formula, symmetry, system, functional, remark, result
Hf₅Ir, "C2/m, No. 12", lattice parameters set to Ta₅Ir values, r2SCAN meta-GGA, -, bulk modulus 223 GPa
Zn₂GeSiN₄, "I4̄2m, No. 121", -, SCAN, -, volume 10.7 Å³ per atom
Au₂CuBi, "Fm3̄m, No. 225", -, r2SCAN meta-GGA, -, density 14.21 g/cm³; mean distance to the nearest neighbour 2.935 Å; lattice constant a 6.779 Å; mean distance from the Bi site to its 8 nearest neighbours 2.935 Å
Cu2SnTe3, Imm2, +0.5% biaxial strain in the (010) plane, HSE06 hybrid DFT, doubtful, calculated band gap 0.27 eV